PET-OMAD-S (machine-learned potential) run on trigonal Ti2C (R-3m, no. 166) finished: V/N = 13 Å3/atom
PET-OMAD-S (machine-learned potential) run on ordered Hf0.25Ti0.75 (Pm-3m, no. 221) finished: frequency of the highest optical mode at Γ in the computed cell = 187.0 cm⁻¹, mixing energy relative to Hf and Ti in the Fm-3m structure = 18.22 meV/atom
DFT (PBEsol) run on B2NP (P-4m2, no. 115), uniaxially strained by +4.5% along [001], zero transverse strain finished: ΔE vs. the undeformed cell = 26.33 meV/atom, σ_uniaxial (tensile > 0) = 21.51 GPa
r2SCAN meta-GGA run on TaMo3 (P4/mmm, no. 123), lattice fixed to that of WMo3 finished: ρ(300 K) = 4 μΩ·cm